First-principles data

Calculations on the band of the rock of CH3 bonded to Si (the 2nd highest in wavenumber of 3 such; one mode per cell) at the reacting site before the step O-H* + HfCl4 → O-HfCl3* + HCl on silylated α-cristobalite SiO2(101) (OSiMe3 coverage 2.4 nm⁻², OH coverage 2.4 nm⁻²) (slab model with a cell area of 1.6 nm²) with r2SCAN+rVV10 (remark: such values missed their lab check in r2SCAN+rVV10; one of several forms of this termination; less sure, as it couples to atoms that were held) yield a harm. freq. of 737 cm-1 and a harmonic wavenumber ν̃ of the deuterated analogue (D instead of H) of 569 cm-1.